Within MACE-MPA-0 (machine-learned potential), Co1 N2 O8 Sr2 (C2/m) is found to have a bulk modulus B of 58 GPa.

CaI2 (calcium iodide) (Pnma) was studied in HSEsol+SOC, where its bulk modulus B equals 12 GPa.

Na4CdAs2 (R-3m) was studied in hybrid DFT (HSE06), where its bulk modulus B equals 22 GPa.

BaCuPb2 intermetallic (Cmcm) (in the BaCuSn2 lattice) was studied in DFT (r2SCAN), where its bulk modulus B equals 62 GPa.

cubic cesium tin chloride was studied in DFT (r2SCAN), where its bulk modulus B equals 26 GPa.

Al4 As6 B1 In1 (Cm) was studied in PET-MAD-S 1.6 (machine-learned potential), where its bulk modulus B equals 70 GPa.

Al2 Cu2 Ni1 Pt1 Ti2 (P-4m2) was studied in hybrid DFT (HSE06), where its bulk modulus B equals 168 GPa.

Within SevenNet-l3i5 (machine-learned potential), FePtNi intermetallic (Amm2) (remark: doubtful: it relaxed to a cell whose proportions differ from the given one's by over 8%) is found to have a bulk modulus B of 138 GPa.

Within SevenNet-l3i5 (machine-learned potential), Fe3CoPt4 intermetallic (P4/mmm) is found to have a bulk modulus B of 236 GPa.

Within PET-OMat-S (machine-learned potential), Ga1 In2 N4 Sb1 (Amm2) is found to have a bulk modulus B of 106 GPa.

Ge1 O4 Si1 (I-4) was studied in hybrid DFT (HSE06), where its bulk modulus B equals 27 GPa.

Within r²SCAN+rVV10, Hf1 S2 Se2 V1 (P-3m1) is found to have a bulk modulus B of 37 GPa.